First-principles data

| compound | case | method | remark | E(+2/+1) − EV, with EV of amorphous InGaZnO₄ [eV] |
|---|---|---|---|---|
| V_O with added N near the a-SiO₂/a-InGaZnO₄ interface (model 2) | at a depth of 0.5 Å in amorphous InGaZnO₄ from interface 2 | TASK | one site in one model; a metastable level in HSE06; the glass itself may hold the carrier; includes a wider rearrangement of the stack; the same calculation in HSE06 missed its lab check | 0.69 |